Computed values

We ran PBEsol on a 2D sheet of ZrHfS2Se2 (biaxial in-plane strain ε = -2%) and found that its nearest-neighbor distance averaged over all atoms is 2.557 angstrom, its thickness d from the bottommost to the topmost atom is 3.282 angstrom, its smallest first-neighbour distance of zirconium is 2.520 angstrom and its maximum distance from Zr to its first-shell neighbors is 2.670 angstrom. When a 2D sheet of sodium fluoride (NaF2) is calculated with r2SCAN, the nearest-neighbor distance averaged over all atoms is 2.091 angstrom, the thickness d from the bottommost to the topmost atom is 0.000 angstrom, the a-axis lattice constant is 4.103 angstrom, the b is 7.644 angstrom and the average Na-site bond length (4 nearest neighbors) is 2.169 angstrom. We ran PBEsol on Sb4Te2Se [R-3m] (using the Bi4Te2Se cell parameters) and found that its nearest-neighbor distance averaged over all atoms is 3.016 angstrom and its mean first-shell distance at the Sb site is 3.016 angstrom. When potassium copper chromium nitride (KCuCrN2) [P-4m2] (using the KCuWN2 cell parameters) is calculated with PBE, the nearest-neighbor distance averaged over all atoms is 2.214 angstrom and the average Cr-site bond length (4 nearest neighbors) is 2.036 angstrom. We ran PBEsol on YSc2InN4 [R3m] (-3.6% biaxial strain in the (0001) plane, other dimensions held) and found that its nearest-neighbor distance averaged over all atoms is 2.232 angstrom, its smallest first-neighbour distance of indium is 2.260 angstrom and its maximum distance from In to its first-shell neighbors is 2.282 angstrom. We ran PBEsol on iridium cobalt silicide (IrCoSi2) [P21] (using the IrCoGe2 cell parameters) and found that its nearest-neighbor distance averaged over all atoms is 2.305 angstrom and its average Si-site bond length (13 nearest neighbors) is 2.748 angstrom. When a 2D sheet of GeMoO3 is calculated with PBEsol, the nearest-neighbor distance averaged over all atoms is 1.929 angstrom, the thickness d from the bottommost to the topmost atom is 4.566 angstrom, the a-axis lattice constant is 4.810 angstrom and the average Mo-site bond length (6 nearest neighbors) is 2.014 angstrom. When AuGaTe2 [P3m1] (+2% biaxial strain in the (0001) plane, other dimensions held) is calculated with LDA, the nearest-neighbor distance averaged over all atoms is 2.669 angstrom, the smallest first-neighbour distance of tellurium is 2.619 angstrom and the maximum distance from Te to its first-shell neighbors is 2.815 angstrom. We ran LDA on a 2D sheet of ordered W0.5Mo0.5S2 and found that its nearest-neighbor distance averaged over all atoms is 2.385 angstrom, its thickness d from the bottommost to the topmost atom is 3.119 angstrom, its a-axis lattice constant is 3.127 angstrom, its b is 5.417 angstrom and its average S-site bond length (3 nearest neighbors) is 2.386 angstrom. We ran PBE on Mo3Fe3AlGe [Pm] (+2.4% biaxial strain in the (010) plane, other dimensions held) and found that its nearest-neighbor distance averaged over all atoms is 2.616 angstrom, its smallest first-neighbour distance of iron is 2.534 angstrom and its maximum distance from Fe to its first-shell neighbors is 2.967 angstrom. When cobalt nickel silicide (Co3NiSi8) [I4/mmm] ((001) biaxial strain, ε∥ = +2%, ε⊥ = 0) is calculated with PBE, the nearest-neighbor distance averaged over all atoms is 2.355 angstrom, the smallest first-neighbour distance of cobalt is 2.352 angstrom and the maximum distance from Co to its first-shell neighbors is 2.354 angstrom. We ran r2SCAN on sodium zinc germanide (NaZn2Ge2) [I4/mmm] (using the SrZn2Ge2 cell parameters) and found that its nearest-neighbor distance averaged over all atoms is 2.692 angstrom and its average Na-site bond length (16 nearest neighbors) is 3.381 angstrom. When a 2D sheet of tin telluride (SnTe5) is calculated with PBEsol, the nearest-neighbor distance averaged over all atoms is 2.938 angstrom, the thickness d from the bottommost to the topmost atom is 7.249 angstrom, the a-axis lattice constant is 3.836 angstrom, the b is 12.80 angstrom and the average Sn-site bond length (8 nearest neighbors) is 3.245 angstrom. We ran PBE on Cu2FeGeS4 [I-42m] (+1.6% uniaxial strain along [001], other dimensions held) (remark: not the ground state) and found that its nearest-neighbor distance averaged over all atoms is 2.313 angstrom, its smallest first-neighbour distance of iron is 2.311 angstrom and its maximum distance from Fe to its first-shell neighbors is 2.311 angstrom. We ran PBE on Na2HCl [R-3m] (+1% biaxial strain in the (10-10) plane, other dimensions held) and found that its nearest-neighbor distance averaged over all atoms is 2.629 angstrom, its smallest first-neighbour distance of sodium is 2.576 angstrom and its maximum distance from Na to its first-shell neighbors is 2.790 angstrom. When indium arsenate [Cmcm] (using the InVO4 cell parameters) is calculated with LDA (remark: doubtful), the nearest-neighbor distance averaged over all atoms is 1.755 angstrom and the average As-site bond length (4 nearest neighbors) is 1.697 angstrom.